First-principles data

We ran r2SCAN on RuRbAsO6 (P312, #149) and found that its energy above hull is 62 meV/atom, its cohesive energy is 4.26 eV/atom and its density is 4.30 g/cm³.